First-principles data

| Compound | Space group | Theory | Enthalpy of formation [eV per atom] |
|---|---|---|---|
| Zr₂TaRu₆Zn₃ | Cmmm, No. 65 | PET-OMAD-S (machine-learned potential) | -0.31 |